* MoS2, two-dimensional crystal, in-plane εxx = εyy = +2.4%: r2SCAN ionization energy 6.0 eV